* InGaZnO4 in the amorphous phase, In atom (with a share of the trapped electrons; neighbours O at 2.11, 2.11, 2.13 and 2.28 Å; nearest metal In at 3.11 Å; 2.1 Å from the defect) at an O vacancy (charge 0; the missing O was bonded to 2 In, 1 Ga and 1 Zn; nearest metals In at 1.9 Å, Zn at 2.0 Å, Ga at 2.0 Å, In at 2.1 Å and Zn at 3.3 Å): r2SCAN (remark: not checked against measurements; a learned potential made the glass; with the core hole its sign may differ) In 1s BE shift (initial state only) vs. mean In BE of the defect-free film 0.38 eV, In 1s binding energy shift in the initial-state approximation, relative to the same atom without the defect 0.03 eV